DFT results

PdAuIn₂ (#164)
functional: DFT-HSE06
lowest Γ-point phonon frequency excluding acoustic modes (imaginary reported as negative): 89.97 cm⁻¹